[SOGGA] BaO4IBr (Aea2): reciprocal of the direction-averaged inverse hole effective mass = 1.450 mₑ